Calculated properties

Calculations on a V_N in an a-HfO$_{2}$ stack with TiN(111) electrodes on both sides and 5.2 excess O/nm² (electrode side of interface 1, 1.1 Å from the interface, 6 Ti neighbours, 8.6×10¹³ /cm²) with GGA-PBEsol (remark: one site in one model; includes a wider rearrangement of the stack; not checked against measurements) yield a ΔE$_{f}$ at the gate-electrode Fermi level, N$_{2}$ molecules as reference of 3.48 eV.